N(CH₃)₄⁺-assisted Si–O cleavage by aqueous OH⁻ in the Si(OH)₃-OSi(OH)₃ model of SiO₂, 3 further explicit waters, etchant at 1 mol/L, its parts already together, associative path by ωB97M-V/SMD//B3LYP-D4 (remark: this method missed its lab check) -> gas-phase electronic contribution to the activation free energy at 25 °C 50.3 kJ/mol, implicit solvation term in ΔG‡ (25 °C) 10.4 kJ/mol, ZPE contribution to ΔG‡ at 25 °C -8.8 kJ/mol, thermal enthalpy contribution to ΔG‡ at 25 °C -6.3 kJ/mol, entropic contribution (−TΔS‡) to the Gibbs free energy of activation at 25 °C 12.7 kJ/mol